DFT results

Within r2SCAN+rVV10, tetragonal ordered Mg0.5Hg0.5Se in No. 122 is found to have an atomic volume of 27 Å3/atom.
Within DFT-r2SCAN, monoclinic potassium zirconium telluride K2ZrTe3 in No. 11 is found to have an atomic volume of 35 Å3/atom.